DFT results

Crystal & System & Theory & Remark & Mean formation energy per adsorbate (3.7 per nm², against N2(g)) [eV] \\
\hline
an adlayer of atomic N on Mo/N-terminated β-Mo2N(001) & 1.08 nm² cell & optB88-vdW//rev-vdW-DF2 & not checked against measurements; lies above a mixture of thinner and denser layers in rev-vdW-DF2 & -1.18 \\